First-principles data

Task: estimate the revPBE result for a (10-11)-oriented rhombohedral PtCu4 surface in R-3m, rhombohedral (6.8 Å film).
Answer: E_vac − E_F 4.51 eV

Q: What does WC give for the (11-20) surface of CoNiSi4 in R-3m (7.5 Å film)?
A: The E_vac − E_F is 4.93 eV.

In experiments on Cu (phase not stated), the work function is 4.59 eV (one particular crystal face).
Task: estimate the DFT-PBEsol result for a (0001)-oriented 4H-copper surface (10.3 Å film).
Answer: E_vac − E_F 4.92 eV

Task: estimate the optB86b-vdW result for a sheet of rhombohedral TiPS3 in R-3, rhombohedral (3 layers).
Answer: E_vac − E_F 4.38 eV

Task: estimate the DFT-PBEsol result for a (100) film of SnO2 (about 12 Å thick, with Se for the outermost O).
Answer: E_vac − E_F 4.82 eV

Task: estimate the DFT-PBEsol result for a (11-20) film of tantalum nitride (TaN) (about 10 Å thick).
Answer: E_vac − E_F 4.50 eV

Task: estimate the LAK result for Sb_Te (site 2 of 2) in a sheet of Ge4Te3Se (16.7% Sb) (remark: doubtful).
Answer: E_vac − E_F 4.14 eV

Task: estimate the DFT-PBEsol result for a (0001)-oriented rhombohedral SnGe surface in R-3m, rhombohedral (14.1 Å film, hydrogen-capped).
Answer: E_vac − E_F 4.45 eV

Q: What does DFT-PBE give for a (100) film of BaIn4 (about 7 Å thick)?
A: The E_vac − E_F is 3.78 eV.

Task: estimate the DFT-PBEsol result for the (010) surface of ZrTi3N4 in C2/m (4.6 Å film).
Answer: E_vac − E_F 3.14 eV

Experiment gives Ti (P63/mmc) a work function of 4.33 eV (approximate).
Q: What does WC give for a (110)-oriented fcc titanium surface (10.0 Å film)?
A: The E_vac − E_F is 2.66 eV.

Q: What does DFT-PBEsol give for a (100)-oriented orthorhombic CoAg2Cu surface in Ama2, orthorhombic (8.6 Å film)?
A: The E_vac − E_F is 4.73 eV.